Relaxed structures from a DFT study of a neutral Te atom on As's site in clean GaAs(001)-β2(2×4)

They can include metastable forms and reference structures, such as a clean host or a free molecule. Learned potentials proposed many of the starting structures, and made any amorphous part.

A slab (As87Ga76H24Te, net moment 1 μB), relaxed in r2SCAN+rVV10 with the first 56 atoms held:
188
Lattice="15.9741 0 0 0 15.9741 0 0 0 27.5" pbc="T T F"
H 0.833 0 6
H 3.16 0 6
H 7.154 0 6
H 8.82 0 6
H 11.147 0 6
H 15.141 0 6
H 3.16 3.994 6
H 4.827 3.994 6
H 7.154 3.994 6
H 11.147 3.994 6
H 12.814 3.994 6
H 15.141 3.994 6
H 0.833 7.987 6
H 3.16 7.987 6
H 7.154 7.987 6
H 8.82 7.987 6
H 11.147 7.987 6
H 15.141 7.987 6
H 3.16 11.981 6
H 4.827 11.981 6
H 7.154 11.981 6
H 11.147 11.981 6
H 12.814 11.981 6
H 15.141 11.981 6
As 1.997 0 6.994
As 5.99 0 6.994
As 9.984 0 6.994
As 13.977 0 6.994
As 1.997 3.994 6.994
As 5.99 3.994 6.994
As 9.984 3.994 6.994
As 13.977 3.994 6.994
As 1.997 7.987 6.994
As 5.99 7.987 6.994
As 9.984 7.987 6.994
As 13.977 7.987 6.994
As 1.997 11.981 6.994
As 5.99 11.981 6.994
As 9.984 11.981 6.994
As 13.977 11.981 6.994
Ga 1.997 1.997 8.406
Ga 5.99 1.997 8.406
Ga 9.984 1.997 8.406
Ga 13.977 1.997 8.406
Ga 1.997 5.99 8.406
Ga 5.99 5.99 8.406
Ga 9.984 5.99 8.406
Ga 13.977 5.99 8.406
Ga 1.997 9.984 8.406
Ga 5.99 9.984 8.406
Ga 9.984 9.984 8.406
Ga 13.977 9.984 8.406
Ga 1.997 13.977 8.406
Ga 5.99 13.977 8.406
Ga 9.984 13.977 8.406
Ga 13.977 13.977 8.406
As 12.001 1.947 9.826
As 0.019 2.016 9.825
As 4.008 1.951 9.83
As 8.015 2.02 9.833
As 8.001 5.928 9.801
As 0.02 5.964 9.816
As 4.015 6.03 9.81
As 12.003 6.009 9.807
As 4.008 9.946 9.833
As 0.019 10.011 9.828
As 8.01 10.049 9.821
As 12.004 9.968 9.819
As 0.02 13.953 9.814
As 4.016 14.021 9.81
As 8.005 13.952 9.81
As 11.999 14.027 9.814
Ga 7.869 7.978 11.104
Ga 0.107 3.993 11.244
Ga 4.033 4.003 11.187
Ga 12.056 3.981 11.197
Ga 0.073 7.981 11.228
Ga 12.268 7.982 11.19
Ga 4.035 12.001 11.193
Ga 12.054 12.007 11.201
Ga 0.049 15.964 11.237
Ga 8.049 15.958 11.235
Ga 8.09 3.988 11.277
Ga 4.068 7.972 11.282
Ga 0.105 11.992 11.25
Ga 8.089 12.018 11.281
Ga 4.094 15.958 11.293
Ga 12.091 15.967 11.305
As 6.045 3.976 12.597
As 14.053 3.996 12.601
As 6.046 11.992 12.606
As 14.049 12.015 12.607
As 2.078 4.021 12.651
As 10.097 3.983 12.65
As 2.06 7.957 12.672
As 6.046 7.982 12.702
Te 10.044 7.951 12.683
As 14.115 7.971 12.738
As 2.078 12.018 12.654
As 10.095 12.065 12.653
As 2.061 15.939 12.665
As 10.052 15.937 12.671
As 14.071 15.95 12.718
As 6.086 15.965 12.695
Ga 2.1 2.008 14.012
Ga 10.031 1.984 14.037
Ga 6.062 5.93 14.046
Ga 2.102 10.008 14.013
Ga 14.059 10.055 14.046
Ga 6.073 2.019 14.07
Ga 14.049 2.032 14.054
Ga 14.069 5.915 14.111
Ga 2.01 5.965 14.144
Ga 6.064 10.031 14.057
Ga 6.078 13.945 14.081
Ga 14.039 13.933 14.143
Ga 10.028 10.19 14.158
Ga 2.009 13.962 14.157
Ga 10.134 13.987 14.193
Ga 10.14 5.771 14.3
As 0.121 2.041 15.388
As 12.015 2.02 15.403
As 0.124 10.04 15.391
As 12.044 10.038 15.428
As 4.07 2.04 15.455
As 8.061 2.028 15.473
As 4.069 5.934 15.465
As 8.037 5.906 15.501
As 4.072 10.044 15.457
As 8.026 10.068 15.501
As 4.07 13.927 15.478
As 8.07 13.911 15.501
As 0.016 5.949 15.623
As 0.009 13.941 15.628
As 12.173 5.935 15.66
As 12.127 13.949 15.666
Ga 4.067 0.002 16.785
Ga 4.065 7.992 16.757
Ga 8.092 7.988 16.764
Ga 15.818 8.109 16.839
Ga 8.107 15.957 16.82
Ga 12.236 0.131 16.919
Ga 15.807 0.12 16.852
Ga 12.288 8.1 16.872
Ga 12.212 3.837 17.032
Ga 15.901 3.862 17.011
Ga 4.124 3.983 16.975
Ga 8.007 3.954 17.011
Ga 15.898 11.861 17.02
Ga 4.138 11.984 16.999
Ga 12.16 11.86 17.081
Ga 8.042 12.005 17.069
As 1.968 0.012 18.113
As 6.073 0.001 18.119
As 1.976 8.006 18.103
As 6.073 7.995 18.091
As 10.166 7.98 18.116
As 10.148 15.918 18.188
As 2.087 3.978 18.411
As 10.056 3.958 18.428
As 2.087 11.979 18.419
As 14.06 0.698 18.466
As 14.066 3.221 18.531
As 6.055 3.975 18.533
As 14.066 8.687 18.454
As 14.062 11.212 18.531
As 10.056 12.014 18.491
As 6.068 11.996 18.559
Ga 2.679 1.849 19.497
Ga 9.438 1.823 19.496
Ga 2.668 6.13 19.45
Ga 9.472 6.104 19.458
Ga 2.686 9.851 19.486
Ga 9.477 9.86 19.455
Ga 2.648 14.127 19.491
Ga 6.07 6.195 19.734
Ga 6.061 1.772 19.79
Ga 6.08 9.776 19.759
Ga 6.112 14.21 19.803
Ga 9.944 14.144 19.923
As 4.123 6.718 21.243
As 8.015 6.717 21.241
As 8.031 9.224 21.245
As 4.108 1.244 21.296
As 7.99 1.275 21.31
As 4.135 9.225 21.268
As 4.106 14.711 21.271
As 7.992 14.75 21.326

A slab (As87Ga76H24Te, net moment 1 μB), relaxed in r2SCAN+rVV10 with the first 56 atoms held:
188
Lattice="15.9741 0 0 0 15.9741 0 0 0 27.5" pbc="T T F"
H 0.833 0 6
H 3.16 0 6
H 7.154 0 6
H 8.82 0 6
H 11.147 0 6
H 15.141 0 6
H 3.16 3.994 6
H 4.827 3.994 6
H 7.154 3.994 6
H 11.147 3.994 6
H 12.814 3.994 6
H 15.141 3.994 6
H 0.833 7.987 6
H 3.16 7.987 6
H 7.154 7.987 6
H 8.82 7.987 6
H 11.147 7.987 6
H 15.141 7.987 6
H 3.16 11.981 6
H 4.827 11.981 6
H 7.154 11.981 6
H 11.147 11.981 6
H 12.814 11.981 6
H 15.141 11.981 6
As 1.997 0 6.994
As 5.99 0 6.994
As 9.984 0 6.994
As 13.977 0 6.994
As 1.997 3.994 6.994
As 5.99 3.994 6.994
As 9.984 3.994 6.994
As 13.977 3.994 6.994
As 1.997 7.987 6.994
As 5.99 7.987 6.994
As 9.984 7.987 6.994
As 13.977 7.987 6.994
As 1.997 11.981 6.994
As 5.99 11.981 6.994
As 9.984 11.981 6.994
As 13.977 11.981 6.994
Ga 1.997 1.997 8.406
Ga 5.99 1.997 8.406
Ga 9.984 1.997 8.406
Ga 13.977 1.997 8.406
Ga 1.997 5.99 8.406
Ga 5.99 5.99 8.406
Ga 9.984 5.99 8.406
Ga 13.977 5.99 8.406
Ga 1.997 9.984 8.406
Ga 5.99 9.984 8.406
Ga 9.984 9.984 8.406
Ga 13.977 9.984 8.406
Ga 1.997 13.977 8.406
Ga 5.99 13.977 8.406
Ga 9.984 13.977 8.406
Ga 13.977 13.977 8.406
As 0.019 2.022 9.825
As 4.008 1.956 9.83
As 8.015 2.026 9.833
As 12.001 1.952 9.826
As 8.001 5.929 9.804
As 0.02 5.963 9.817
As 4.016 6.031 9.813
As 12.003 6.008 9.808
As 4.009 9.941 9.833
As 0.02 10.005 9.828
As 8.009 10.044 9.821
As 12.004 9.963 9.818
As 0.02 13.953 9.813
As 4.015 14.02 9.807
As 8.005 13.952 9.807
As 11.999 14.027 9.813
Ga 7.872 7.976 11.114
Ga 4.035 4.005 11.194
Ga 12.054 3.984 11.204
Ga 0.072 7.976 11.234
Ga 12.266 7.98 11.196
Ga 0.108 11.987 11.243
Ga 4.033 11.997 11.186
Ga 12.056 12.004 11.193
Ga 0.05 15.969 11.231
Ga 8.046 15.96 11.226
Ga 0.105 3.997 11.251
Ga 8.093 3.991 11.286
Ga 4.072 7.97 11.291
Ga 8.086 12.015 11.273
Ga 4.09 15.96 11.285
Ga 12.093 15.969 11.298
As 6.047 3.982 12.607
As 14.05 4.006 12.61
As 2.078 12.013 12.649
As 6.044 11.987 12.596
As 14.052 12.004 12.598
As 10.094 12.057 12.641
As 2.078 4.026 12.656
As 10.098 3.99 12.663
Te 10.046 7.943 12.694
As 2.061 7.951 12.678
As 6.051 7.978 12.714
As 14.113 7.961 12.744
As 2.06 15.945 12.66
As 10.05 15.943 12.659
As 6.082 15.969 12.682
As 14.073 15.958 12.711
Ga 2.102 2.01 14.014
Ga 10.031 1.982 14.037
Ga 2.101 10.004 14.012
Ga 14.06 10.048 14.045
Ga 6.072 2.016 14.068
Ga 14.049 2.039 14.054
Ga 6.072 5.929 14.072
Ga 14.051 5.915 14.141
Ga 6.064 10.034 14.06
Ga 6.066 13.946 14.055
Ga 14.057 13.931 14.112
Ga 2.009 13.963 14.14
Ga 2.01 5.964 14.161
Ga 10.028 10.19 14.157
Ga 10.127 13.986 14.159
Ga 10.146 5.767 14.335
As 0.122 2.046 15.389
As 12.016 2.035 15.404
As 0.124 10.035 15.39
As 12.044 10.022 15.425
As 4.072 2.051 15.457
As 8.059 2.06 15.47
As 4.072 5.934 15.481
As 8.044 5.903 15.532
As 4.07 10.031 15.455
As 8.031 10.033 15.503
As 4.066 13.927 15.463
As 8.063 13.912 15.47
As 0.011 5.948 15.637
As 0.014 13.941 15.614
As 12.132 13.944 15.617
As 12.168 5.938 15.709
Ga 4.06 0.004 16.765
Ga 8.08 -0.001 16.759
Ga 15.818 0.117 16.839
Ga 4.068 7.988 16.779
Ga 8.117 7.967 16.828
Ga 12.297 0.109 16.854
Ga 12.23 8.122 16.935
Ga 15.809 8.112 16.851
Ga 15.895 3.858 17.024
Ga 4.136 3.987 17
Ga 12.214 11.874 17.023
Ga 15.904 11.865 17.006
Ga 4.124 11.98 16.974
Ga 8.008 11.987 17.01
Ga 12.16 3.82 17.09
Ga 8.038 3.967 17.068
As 1.972 0.017 18.109
As 6.069 0.007 18.098
As 1.971 7.997 18.108
As 6.074 7.988 18.113
As 10.167 15.966 18.106
As 10.148 7.933 18.197
As 2.086 3.987 18.421
As 2.087 11.968 18.409
As 10.057 11.958 18.424
As 14.065 0.676 18.454
As 14.062 3.198 18.539
As 10.051 4.01 18.49
As 14.062 8.708 18.464
As 14.066 11.234 18.523
As 6.055 11.975 18.532
As 6.065 3.993 18.56
Ga 2.685 1.859 19.492
Ga 9.474 1.856 19.458
Ga 2.639 6.135 19.492
Ga 2.681 9.839 19.488
Ga 9.439 9.826 19.493
Ga 2.665 14.117 19.457
Ga 9.47 14.104 19.459
Ga 6.063 14.188 19.745
Ga 6.073 1.779 19.771
Ga 6.112 6.215 19.791
Ga 6.066 9.766 19.778
Ga 9.939 6.143 19.92
As 8.012 14.702 21.249
As 4.127 1.235 21.28
As 8.027 1.233 21.253
As 4.107 6.726 21.26
As 7.987 6.763 21.319
As 4.114 9.233 21.283
As 7.991 9.263 21.301
As 4.116 14.703 21.255

A slab (As87Ga76H24Te, net moment 1 μB), relaxed in r2SCAN+rVV10 with the first 56 atoms held:
188
Lattice="15.9741 0 0 0 15.9741 0 0 0 27.5" pbc="T T F"
H 0.833 0 6
H 3.16 0 6
H 7.154 0 6
H 8.82 0 6
H 11.147 0 6
H 15.141 0 6
H 3.16 3.994 6
H 4.827 3.994 6
H 7.154 3.994 6
H 11.147 3.994 6
H 12.814 3.994 6
H 15.141 3.994 6
H 0.833 7.987 6
H 3.16 7.987 6
H 7.154 7.987 6
H 8.82 7.987 6
H 11.147 7.987 6
H 15.141 7.987 6
H 3.16 11.981 6
H 4.827 11.981 6
H 7.154 11.981 6
H 11.147 11.981 6
H 12.814 11.981 6
H 15.141 11.981 6
As 1.997 0 6.994
As 5.99 0 6.994
As 9.984 0 6.994
As 13.977 0 6.994
As 1.997 3.994 6.994
As 5.99 3.994 6.994
As 9.984 3.994 6.994
As 13.977 3.994 6.994
As 1.997 7.987 6.994
As 5.99 7.987 6.994
As 9.984 7.987 6.994
As 13.977 7.987 6.994
As 1.997 11.981 6.994
As 5.99 11.981 6.994
As 9.984 11.981 6.994
As 13.977 11.981 6.994
Ga 1.997 1.997 8.406
Ga 5.99 1.997 8.406
Ga 9.984 1.997 8.406
Ga 13.977 1.997 8.406
Ga 1.997 5.99 8.406
Ga 5.99 5.99 8.406
Ga 9.984 5.99 8.406
Ga 13.977 5.99 8.406
Ga 1.997 9.984 8.406
Ga 5.99 9.984 8.406
Ga 9.984 9.984 8.406
Ga 13.977 9.984 8.406
Ga 1.997 13.977 8.406
Ga 5.99 13.977 8.406
Ga 9.984 13.977 8.406
Ga 13.977 13.977 8.406
As 4.004 1.922 9.823
As 12.001 1.949 9.828
As 0.02 2.017 9.827
As 8.017 1.995 9.826
As 0.02 5.964 9.816
As 8.008 5.987 9.801
As 11.999 6.037 9.816
As 4.011 6.066 9.799
As 4.008 9.95 9.831
As 12.001 9.944 9.825
As 0.02 10.011 9.824
As 8.013 10.016 9.832
As 0.021 13.949 9.814
As 8.003 13.944 9.811
As 4.016 14.016 9.811
As 11.999 14.022 9.814
Ga 3.853 4.009 11.075
Ga 0.078 3.996 11.246
Ga 8.284 4.007 11.152
Ga 12.065 3.999 11.177
Ga 0.043 7.984 11.227
Ga 8.067 7.989 11.235
Ga 4.033 11.997 11.206
Ga 12.043 11.99 11.187
Ga 8.064 15.938 11.243
Ga 0.046 15.961 11.233
Ga 4.076 7.993 11.303
Ga 12.098 7.987 11.291
Ga 0.102 11.986 11.255
Ga 8.102 11.996 11.27
Ga 4.074 15.939 11.311
Ga 12.099 15.962 11.296
Te 6.051 3.988 12.608
As 14.041 4.007 12.607
As 6.053 11.981 12.604
As 14.043 12.004 12.602
As 2.038 4.021 12.672
As 10.141 4.024 12.678
As 2.049 7.968 12.666
As 6.087 8.023 12.678
As 10.061 7.968 12.666
As 14.072 7.975 12.712
As 2.074 12.016 12.661
As 10.096 12.016 12.655
As 2.049 15.926 12.675
As 6.083 15.924 12.691
As 10.061 15.928 12.67
As 14.074 15.949 12.718
Ga 2.093 1.992 14.017
Ga 10.044 1.991 14.014
Ga 14.059 2.036 14.046
Ga 2.098 10.007 14.026
Ga 10.034 10.011 14.022
Ga 14.058 10.04 14.045
Ga 14.054 5.944 14.107
Ga 1.995 5.992 14.144
Ga 10.141 5.995 14.148
Ga 6.059 10.037 14.078
Ga 6.055 13.912 14.093
Ga 14.07 13.922 14.131
Ga 6.059 1.841 14.214
Ga 6.067 6.132 14.194
Ga 1.999 13.949 14.18
Ga 10.13 13.949 14.166
As 0.121 2.04 15.395
As 12.017 2.028 15.393
As 0.118 10.047 15.395
As 12.016 10.026 15.39
As 4.032 2.01 15.506
As 8.096 2.038 15.493
As 4.037 5.944 15.502
As 8.1 5.941 15.502
As 4.065 10.048 15.469
As 8.063 10.055 15.464
As 4.057 13.913 15.502
As 8.069 13.911 15.486
As 0.002 5.956 15.617
As 12.131 5.964 15.625
As 12.132 13.944 15.628
As 0.009 13.94 15.654
Ga 4.034 8.01 16.786
Ga 8.089 8.013 16.783
Ga 15.813 8.114 16.837
Ga 8.087 15.953 16.807
Ga 12.307 0.114 16.862
Ga 15.871 0.131 16.89
Ga 12.303 8.114 16.855
Ga 4.01 15.935 16.852
Ga 12.214 3.869 16.998
Ga 15.909 3.873 17.004
Ga 4.12 3.979 17
Ga 8.009 3.988 17.012
Ga 12.22 11.856 17.01
Ga 4.084 11.978 17.039
Ga 8.005 11.979 17.019
Ga 15.957 11.849 17.057
As 6.065 -0.001 18.119
As 10.181 0.003 18.136
As 1.95 7.99 18.124
As 6.065 8 18.098
As 10.173 8.014 18.128
As 1.963 15.921 18.202
As 2.08 3.971 18.423
As 10.058 3.982 18.424
As 10.06 11.977 18.43
As 14.066 0.71 18.453
As 14.057 3.236 18.51
As 6.067 3.984 18.538
As 14.062 8.695 18.455
As 14.06 11.22 18.517
As 2.083 12.008 18.478
As 6.056 11.99 18.549
Ga 2.693 1.833 19.49
Ga 9.459 1.851 19.503
Ga 2.664 6.12 19.456
Ga 9.465 6.136 19.466
Ga 2.655 9.86 19.461
Ga 9.454 9.857 19.506
Ga 9.502 14.117 19.514
Ga 6.065 6.207 19.745
Ga 6.07 1.772 19.788
Ga 6.056 9.779 19.767
Ga 6.023 14.201 19.798
Ga 2.199 14.128 19.908
As 4.117 6.724 21.246
As 8.021 1.245 21.295
As 4.139 1.274 21.303
As 8.011 6.723 21.258
As 4.105 9.23 21.251
As 7.998 9.231 21.282
As 4.137 14.748 21.317
As 8.022 14.711 21.274

A slab (As87Ga76H24Te, net moment 1 μB), relaxed in r2SCAN+rVV10 with the first 56 atoms held:
188
Lattice="15.9741 0 0 0 15.9741 0 0 0 27.5" pbc="T T F"
H 0.833 0 6
H 3.16 0 6
H 7.154 0 6
H 8.82 0 6
H 11.147 0 6
H 15.141 0 6
H 3.16 3.994 6
H 4.827 3.994 6
H 7.154 3.994 6
H 11.147 3.994 6
H 12.814 3.994 6
H 15.141 3.994 6
H 0.833 7.987 6
H 3.16 7.987 6
H 7.154 7.987 6
H 8.82 7.987 6
H 11.147 7.987 6
H 15.141 7.987 6
H 3.16 11.981 6
H 4.827 11.981 6
H 7.154 11.981 6
H 11.147 11.981 6
H 12.814 11.981 6
H 15.141 11.981 6
As 1.997 0 6.994
As 5.99 0 6.994
As 9.984 0 6.994
As 13.977 0 6.994
As 1.997 3.994 6.994
As 5.99 3.994 6.994
As 9.984 3.994 6.994
As 13.977 3.994 6.994
As 1.997 7.987 6.994
As 5.99 7.987 6.994
As 9.984 7.987 6.994
As 13.977 7.987 6.994
As 1.997 11.981 6.994
As 5.99 11.981 6.994
As 9.984 11.981 6.994
As 13.977 11.981 6.994
Ga 1.997 1.997 8.406
Ga 5.99 1.997 8.406
Ga 9.984 1.997 8.406
Ga 13.977 1.997 8.406
Ga 1.997 5.99 8.406
Ga 5.99 5.99 8.406
Ga 9.984 5.99 8.406
Ga 13.977 5.99 8.406
Ga 1.997 9.984 8.406
Ga 5.99 9.984 8.406
Ga 9.984 9.984 8.406
Ga 13.977 9.984 8.406
Ga 1.997 13.977 8.406
Ga 5.99 13.977 8.406
Ga 9.984 13.977 8.406
Ga 13.977 13.977 8.406
As 4.003 1.924 9.819
As 0.021 2.019 9.826
As 8.017 1.998 9.823
As 12.001 1.952 9.827
As 0.021 5.967 9.817
As 8.007 5.991 9.804
As 12 6.039 9.817
As 4.012 6.069 9.802
As 4.009 9.946 9.832
As 12.001 9.941 9.825
As 0.02 10.009 9.824
As 8.013 10.015 9.833
As 0.02 13.946 9.814
As 8.004 13.941 9.811
As 4.016 14.014 9.811
As 11.999 14.019 9.814
Ga 3.855 4.009 11.075
Ga 0.078 3.999 11.245
Ga 8.285 4.008 11.151
Ga 12.063 4.001 11.178
Ga 0.041 7.986 11.233
Ga 8.07 7.992 11.244
Ga 4.039 11.994 11.204
Ga 12.038 11.986 11.188
Ga 8.068 15.939 11.235
Ga 0.043 15.96 11.227
Ga 4.081 7.995 11.311
Ga 12.096 7.987 11.296
Ga 0.096 11.983 11.255
Ga 8.107 11.992 11.271
Ga 4.077 15.94 11.302
Ga 12.097 15.963 11.291
Te 6.051 3.995 12.607
As 14.043 4.016 12.606
As 6.056 11.978 12.604
As 14.038 11.993 12.603
As 2.038 4.026 12.671
As 10.14 4.028 12.678
As 2.05 7.967 12.67
As 6.089 8.027 12.692
As 10.063 7.969 12.675
As 14.07 7.976 12.719
As 2.075 12.011 12.655
As 10.097 12.009 12.66
As 2.05 15.925 12.666
As 6.085 15.928 12.679
As 10.061 15.926 12.666
As 14.073 15.949 12.711
Ga 2.091 1.991 14.003
Ga 10.046 1.991 14.005
Ga 14.055 2.04 14.033
Ga 2.096 10.008 14.029
Ga 10.043 10.008 14.042
Ga 14.049 5.947 14.117
Ga 6.078 10.043 14.093
Ga 14.038 10.036 14.062
Ga 6.075 13.917 14.079
Ga 14.048 13.918 14.117
Ga 6.072 1.846 14.196
Ga 1.998 5.994 14.153
Ga 10.139 5.994 14.159
Ga 6.08 6.136 14.212
Ga 2.005 13.945 14.163
Ga 10.128 13.949 14.165
As 0.12 2.045 15.385
As 12.02 2.032 15.383
As 0.115 10.037 15.396
As 12.012 10.021 15.425
As 4.038 2.029 15.484
As 8.1 2.046 15.486
As 4.04 5.952 15.51
As 8.106 5.959 15.523
As 4.068 10.034 15.471
As 8.074 10.051 15.485
As 4.067 13.909 15.481
As 8.071 13.896 15.487
As 0.005 5.962 15.626
As 12.13 5.969 15.63
As 0.004 13.932 15.625
As 12.128 13.935 15.628
Ga 12.296 0.113 16.841
Ga 15.813 0.116 16.838
Ga 4.049 8.01 16.818
Ga 8.126 8.028 16.84
Ga 4.046 15.949 16.794
Ga 8.103 15.952 16.778
Ga 12.249 8.099 16.905
Ga 15.801 8.117 16.859
Ga 12.199 3.871 16.991
Ga 15.901 3.874 17.001
Ga 4.13 3.984 17.002
Ga 8.02 3.993 17.011
Ga 15.887 11.855 17.027
Ga 4.133 11.967 17.012
Ga 8.054 11.967 17.049
Ga 12.158 11.864 17.054
As 1.956 0 18.131
As 10.184 0.019 18.122
As 1.953 8.014 18.139
As 6.077 7.992 18.118
As 6.076 15.964 18.097
As 10.166 8.07 18.201
As 14.057 0.709 18.441
As 2.082 3.979 18.419
As 10.065 3.989 18.425
As 2.081 11.955 18.43
As 14.05 3.234 18.499
As 6.069 3.981 18.537
As 14.05 8.694 18.469
As 14.041 11.22 18.529
As 6.079 11.95 18.55
As 10.055 11.921 18.484
Ga 9.502 14.091 19.43
Ga 2.684 1.849 19.493
Ga 9.463 1.861 19.488
Ga 2.662 6.134 19.471
Ga 9.466 6.152 19.46
Ga 2.658 9.84 19.549
Ga 2.665 14.099 19.474
Ga 6.076 1.766 19.761
Ga 6.071 6.201 19.769
Ga 6.124 9.745 19.812
Ga 6.083 14.167 19.75
Ga 9.92 9.823 19.936
As 8.043 14.7 21.227
As 4.135 1.236 21.276
As 8.015 1.232 21.27
As 4.111 6.708 21.269
As 8.009 6.683 21.278
As 4.131 9.216 21.299
As 7.992 9.181 21.342
As 4.131 14.703 21.254

A slab (As87Ga76H24Te, net moment 1 μB), relaxed in r2SCAN+rVV10 with the first 56 atoms held:
188
Lattice="15.9741 0 0 0 15.9741 0 0 0 27.5" pbc="T T F"
H 0.833 0 6
H 3.16 0 6
H 7.154 0 6
H 8.82 0 6
H 11.147 0 6
H 15.141 0 6
H 3.16 3.994 6
H 4.827 3.994 6
H 7.154 3.994 6
H 11.147 3.994 6
H 12.814 3.994 6
H 15.141 3.994 6
H 0.833 7.987 6
H 3.16 7.987 6
H 7.154 7.987 6
H 8.82 7.987 6
H 11.147 7.987 6
H 15.141 7.987 6
H 3.16 11.981 6
H 4.827 11.981 6
H 7.154 11.981 6
H 11.147 11.981 6
H 12.814 11.981 6
H 15.141 11.981 6
As 1.997 0 6.994
As 5.99 0 6.994
As 9.984 0 6.994
As 13.977 0 6.994
As 1.997 3.994 6.994
As 5.99 3.994 6.994
As 9.984 3.994 6.994
As 13.977 3.994 6.994
As 1.997 7.987 6.994
As 5.99 7.987 6.994
As 9.984 7.987 6.994
As 13.977 7.987 6.994
As 1.997 11.981 6.994
As 5.99 11.981 6.994
As 9.984 11.981 6.994
As 13.977 11.981 6.994
Ga 1.997 1.997 8.406
Ga 5.99 1.997 8.406
Ga 9.984 1.997 8.406
Ga 13.977 1.997 8.406
Ga 1.997 5.99 8.406
Ga 5.99 5.99 8.406
Ga 9.984 5.99 8.406
Ga 13.977 5.99 8.406
Ga 1.997 9.984 8.406
Ga 5.99 9.984 8.406
Ga 9.984 9.984 8.406
Ga 13.977 9.984 8.406
Ga 1.997 13.977 8.406
Ga 5.99 13.977 8.406
Ga 9.984 13.977 8.406
Ga 13.977 13.977 8.406
As 12.004 1.921 9.819
As 0.019 2.019 9.827
As 4.008 1.954 9.833
As 8.009 1.985 9.823
As 0.019 5.965 9.816
As 4.016 6.034 9.811
As 8.002 5.99 9.801
As 12.002 6.069 9.808
As 4.008 9.948 9.83
As 12 9.946 9.826
As 0.019 10.012 9.825
As 8.015 10.015 9.834
As 8.005 13.94 9.811
As 0.019 13.95 9.814
As 4.015 14.018 9.81
As 11.999 14.021 9.814
Ga 12.208 4 11.067
Ga 0.123 3.998 11.245
Ga 4.012 4.008 11.187
Ga 7.933 3.999 11.156
Ga 0.056 7.985 11.227
Ga 8.034 7.99 11.239
Ga 4.032 11.998 11.2
Ga 12.044 11.991 11.193
Ga 8.028 15.931 11.243
Ga 0.057 15.962 11.233
Ga 4.084 7.979 11.283
Ga 12.107 8.004 11.312
Ga 0.104 11.988 11.254
Ga 8.095 11.994 11.271
Ga 12.108 15.947 11.314
Ga 4.082 15.955 11.29
As 6.01 3.989 12.616
As 14.076 4.01 12.614
As 6.049 11.982 12.603
As 14.044 12.007 12.604
As 2.076 4.024 12.662
Te 10.096 4.031 12.678
As 2.059 7.961 12.662
As 6.074 7.994 12.687
As 10.052 7.996 12.665
As 14.082 7.985 12.717
As 2.075 12.018 12.66
As 10.093 12.017 12.655
As 2.058 15.936 12.671
As 10.049 15.893 12.661
As 14.083 15.942 12.722
As 6.07 15.956 12.699
Ga 2.1 2.007 14.017
Ga 14.067 2.026 14.044
Ga 6.053 5.97 14.049
Ga 2.099 10.002 14.017
Ga 10.03 10.028 14.035
Ga 6.042 2.009 14.064
Ga 2.006 5.98 14.143
Ga 14.063 5.958 14.109
Ga 6.052 10.023 14.067
Ga 14.061 10.048 14.055
Ga 6.049 13.928 14.081
Ga 14.072 13.918 14.143
Ga 10.024 1.823 14.156
Ga 10.126 13.932 14.18
Ga 2.001 13.958 14.171
Ga 10.133 6.17 14.304
As 0.122 2.043 15.395
As 12.042 2.025 15.422
As 12.017 10.031 15.398
As 0.123 10.05 15.396
As 4.061 2.023 15.47
As 8.022 2.039 15.492
As 4.065 5.936 15.468
As 8.035 5.945 15.499
As 4.064 10.048 15.463
As 8.052 10.058 15.463
As 4.057 13.916 15.496
As 8.057 13.911 15.485
As 0.008 5.96 15.617
As 12.133 13.947 15.639
As 12.165 5.98 15.665
As 0.014 13.945 15.656
Ga 4.044 7.996 16.757
Ga 8.055 8.017 16.781
Ga 15.815 8.118 16.839
Ga 4.02 15.954 16.818
Ga 8.052 15.953 16.804
Ga 12.315 0.107 16.895
Ga 15.874 0.138 16.895
Ga 12.308 8.138 16.888
Ga 12.201 3.872 17.033
Ga 15.91 3.877 17.002
Ga 4.113 3.981 16.972
Ga 8.013 3.992 17.01
Ga 12.219 11.859 17.023
Ga 4.081 11.98 17.031
Ga 7.994 11.982 17.021
Ga 15.963 11.854 17.058
As 10.16 0.005 18.122
As 1.961 7.987 18.103
As 6.048 8.007 18.107
As 10.154 8.013 18.117
As 6.048 15.968 18.127
As 1.978 15.926 18.18
As 2.081 3.971 18.411
As 10.05 3.983 18.435
As 10.052 11.979 18.43
As 14.078 0.717 18.477
As 14.063 3.244 18.517
As 6.057 3.985 18.525
As 14.075 8.709 18.472
As 14.067 11.232 18.525
As 2.085 12.01 18.476
As 6.046 11.99 18.552
Ga 2.655 6.118 19.448
Ga 2.653 9.856 19.45
Ga 2.691 1.835 19.48
Ga 9.449 1.844 19.504
Ga 9.463 6.141 19.469
Ga 9.442 9.857 19.501
Ga 9.489 14.12 19.514
Ga 6.055 6.202 19.74
Ga 6.061 1.779 19.783
Ga 6.041 9.783 19.775
Ga 6.006 14.198 19.802
Ga 2.196 14.139 19.895
As 4.106 6.72 21.242
As 8.01 1.248 21.296
As 4.131 1.28 21.3
As 8 6.723 21.256
As 4.088 9.227 21.253
As 7.99 9.231 21.28
As 8.011 14.714 21.275
As 4.125 14.753 21.322
